Calculated properties

| Compound | Symmetry | System | Theory | Remark | Result |
|---|---|---|---|---|---|
| h-boron nitride | - | complex of Si on the B site and a N vacancy (Si_B–V_N), at the measured lattice, charge +2, atom: B with 2 N at 1.39 to 1.40 Å, 1.5 Å from the defect | r2SCAN ΔSCF | such values missed their lab check, which had only other elements | B 1s binding energy shift with respect to the pristine bulk 2.50 eV; initial-state component of the boron 1s XPS chemical shift, referenced to the defect-free host 3.39 eV; final-state contribution to the B 1s core-level shift relative to the perfect crystal -0.89 eV |
| wurtzite AlN | P63mc | B on Al's site next to Ge on Al's site, charge +1, atom: B with 4 N at 1.64 to 1.78 Å, part of the defect | PBEsol ΔSCF on r2SCAN geometries | such values missed their lab check, which had only other elements | B 1s binding energy minus that of boron substituting for aluminum in charge state 0 0.57 eV |
| Si0.5Ge0.5(100), with OH on each dimer's Si and H on its Ge, on alternate sides of the row | - | B atom (bonded to 3 Cl, and to O of the surface) of intact adsorbed BCl3, coverage 0.82 per nm² | r2SCAN ΔSCF on r2SCAN+rVV10 geometries | not checked against measurements; one random arrangement of the alloy | B 1s binding energy shift relative to B bonded to 3 Cl in gas-phase BCl3 -2.12 eV; initial-state component of the B 1s binding energy shift with respect to B coordinated by 3 Cl atoms in gaseous BCl3 -0.39 eV; B 1s final-state shift (screening part only) vs. B bonded to 3 Cl in BCl3(g) -1.73 eV |